Simulation summary

According to r2SCAN+rVV10, a surface Si atom (bonded to 4 Si; 0.8 Å below the surface's top heavy atom; one of 9 alike) of Si(111) slab with every first-layer Si singly terminated by H has a Si-Si bond distance of 2.35 Å. According to r2SCAN+rVV10, a surface Si atom (bonded to Si and 4 Ti, and to Ta of the adsorbate; 0.1 Å below the adsorbate-free surface's top heavy atom; one of 2 alike) beside intact adsorbed TaCl5 on clean (001)-oriented C54 TiSi2 surface (0.64 nm⁻² coverage) (remark: the thin slab distorts; the surface is metastable, as it has a lower form; at best metastable, as a reacted form is lower) has a Si-Si bond distance of 2.45 Å, a smallest bond length d(Si–Ti) of 2.54 Å, a Si-Ti bond length (max) of 2.78 Å and a Si–Ta(ads) bond length of 2.55 Å. At the r2SCAN+rVV10 level, a surface Si atom (bonded to Si and Ge, and to 2 O of the adsorbate; 0.1 Å above the adsorbate-free surface's top heavy atom) beside reacted H2O2 (split into 2 × OH (on Si)) on Si0.5Ge0.5(100)-(2×1) with the dangling bond of every dimer atom saturated by one H (0.82 nm⁻² coverage) (remark: one random arrangement of the alloy; other products may be lower) shows a Si-Si bond distance of 2.36 Å, a Si–Ge bond length of 2.40 Å, a smallest r(Si–O) to the adsorbed species of 1.64 Å and a Si-O bond length to adsorbate (max) of 1.65 Å.